[r²SCAN+rVV10] Y2MgZrTe6 (space group P2), no spin: energy of formation = -1.31 eV per atom
[r2SCAN] Al4Nb3O13F (space group P3): energy of formation = -3.13 eV per atom